O-site C with added H close to the a-HfO2/a-InGaZnO4 interface, 3.1 Å from interface 1 on the amorphous InGaZnO4 side | DFT-HSE06 (remark: one site in one model; shallow levels aren't counted; the passivant doesn't stay bonded at the defect; includes a wider rearrangement of the stack; its depth differs with its charge) | only stable charge state within the gap of amorphous InGaZnO4: 7 e
interstitial Ga near the interface of a-SiO2 on a-InGaZnO4 (interface model 2), 7.0 Å into the amorphous InGaZnO4 from interface 2, bonded to 4 O at charge +3 | HISS (remark: one site in one model; shallow levels aren't counted; includes a wider rearrangement of the stack; the defect moves or rebonds away from this site) | only stable charge state within the gap of amorphous InGaZnO4: 3 e